Relaxed structures from a DFT study of the reaction (CH3)2NNH2* → CH3N(CH2)NH2* + H* on Mo(110) precovered with 1.7 PhEt per nm²

They can include metastable forms and reference structures, such as a clean host or a free molecule. Learned potentials proposed many of the starting structures, and made any amorphous part.

A slab (C24H30Mo100), relaxed in rev-vdW-DF2 with the first 50 atoms held:
154
Lattice="13.6343 0 0 -4.5448 12.8545 0 0 0 25" pbc="T T F"
Mo 0 0 6
Mo 2.727 0 6
Mo 5.454 0 6
Mo 8.181 0 6
Mo 10.907 0 6
Mo -0.909 2.571 6
Mo 1.818 2.571 6
Mo 4.545 2.571 6
Mo 7.272 2.571 6
Mo 9.998 2.571 6
Mo -1.818 5.142 6
Mo 0.909 5.142 6
Mo 3.636 5.142 6
Mo 6.363 5.142 6
Mo 9.089 5.142 6
Mo -2.727 7.713 6
Mo 0 7.713 6
Mo 2.727 7.713 6
Mo 5.454 7.713 6
Mo 8.181 7.713 6
Mo -3.636 10.284 6
Mo -0.909 10.284 6
Mo 1.818 10.284 6
Mo 4.545 10.284 6
Mo 7.272 10.284 6
Mo 0.909 1.286 8.226
Mo 3.636 1.286 8.226
Mo 6.363 1.286 8.226
Mo 9.089 1.286 8.226
Mo 11.816 1.286 8.226
Mo 0 3.856 8.226
Mo 2.727 3.856 8.226
Mo 5.454 3.856 8.226
Mo 8.181 3.856 8.226
Mo 10.907 3.856 8.226
Mo -0.909 6.427 8.226
Mo 1.818 6.427 8.226
Mo 4.545 6.427 8.226
Mo 7.272 6.427 8.226
Mo 9.999 6.427 8.226
Mo -1.818 8.998 8.226
Mo 0.909 8.998 8.226
Mo 3.636 8.998 8.226
Mo 6.363 8.998 8.226
Mo 9.089 8.998 8.226
Mo -2.727 11.569 8.226
Mo 0 11.569 8.226
Mo 2.727 11.569 8.226
Mo 5.454 11.569 8.226
Mo 8.181 11.569 8.226
Mo -0.901 2.577 10.445
Mo 4.548 2.571 10.443
Mo 7.256 2.586 10.449
Mo 0.897 5.136 10.439
Mo 6.371 5.141 10.436
Mo 2.722 7.708 10.435
Mo 4.545 10.284 10.427
Mo -1.818 12.844 10.433
Mo 6.367 12.85 10.433
Mo -0.005 0.018 10.46
Mo 5.434 0.004 10.452
Mo 8.168 0.003 10.478
Mo 1.829 2.558 10.476
Mo 10.011 2.563 10.462
Mo 3.638 5.139 10.477
Mo 9.091 5.131 10.463
Mo 11.81 5.146 10.474
Mo -2.727 7.719 10.452
Mo 0.006 7.697 10.452
Mo 5.452 7.722 10.474
Mo 8.188 7.705 10.452
Mo -0.882 10.271 10.469
Mo 1.844 10.283 10.454
Mo 7.256 10.284 10.465
Mo 9.986 10.299 10.463
Mo 0.919 1.267 12.585
Mo 9.071 1.311 12.57
Mo -0.002 3.85 12.573
Mo 2.682 3.882 12.585
Mo 8.2 3.856 12.587
Mo 10.909 3.873 12.599
Mo -0.922 6.448 12.591
Mo 4.608 6.423 12.588
Mo 7.282 6.432 12.59
Mo 9.996 6.428 12.613
Mo -1.846 8.999 12.589
Mo 6.41 8.986 12.582
Mo 9.117 8.968 12.598
Mo -2.717 11.567 12.57
Mo -0.014 11.575 12.579
Mo 2.703 11.559 12.568
Mo 3.645 1.297 12.704
Mo 6.389 1.257 12.745
Mo 11.808 1.265 12.696
Mo 5.458 3.845 12.697
Mo 1.818 6.434 12.683
Mo 0.883 9.012 12.745
Mo 3.617 8.987 12.67
Mo 5.476 11.552 12.658
Mo 8.215 11.551 12.747
C 10.212 0.485 14.579
C 3.89 3.068 14.593
C 3.434 7.299 14.627
C 12.647 0.261 14.843
C 4.888 0.826 14.829
H 9.329 1.116 14.837
C 0.965 7.453 14.811
C 2.348 9.516 14.793
C 5.484 11.908 14.845
C 11.499 1.137 14.868
C 6.223 1.407 14.927
C 3.69 1.634 14.874
C 6.339 2.854 14.886
H 3.006 3.691 14.858
C 5.181 3.693 14.886
C 2.151 6.64 14.859
H 4.336 6.71 14.897
C 3.557 8.734 14.857
C 1.011 8.917 14.91
C 6.655 11.085 14.868
C 7.981 11.669 14.934
H 2.414 10.564 15.125
H -0.043 0.682 15.199
H 7.288 3.289 15.221
H 0.03 6.992 15.163
H 6.562 10.046 15.207
H 0.247 12.649 15.189
H 10.775 3.107 15.349
H 4.565 11.559 15.322
H 7.003 0.834 15.435
H 5.23 4.675 15.36
H 2.115 5.678 15.374
H 4.443 9.135 15.353
H 8.782 11.101 15.413
H 1.652 1.793 15.484
H -0.079 10.662 15.541
H 2.329 0.155 15.634
H 12.512 2.882 15.599
H -1.016 9.173 15.571
C 11.533 2.386 15.722
C 2.555 1.226 15.785
C -0.016 9.59 15.8
C 11.272 2.088 17.205
C 2.862 1.501 17.264
H 10.284 1.622 17.346
C 0.298 9.427 17.293
H 3.077 2.568 17.43
H 1.279 9.862 17.539
H 3.74 0.927 17.597
H 12.03 1.395 17.604
H 0.323 8.364 17.575
H 11.301 3.01 17.804
H 2.01 1.223 17.903
H -0.462 9.926 17.912
